Simulation summary

GGA-PBEsol run on rhombohedral BaMgAgGa (R3m) finished: formation energy = -0.26 eV/atom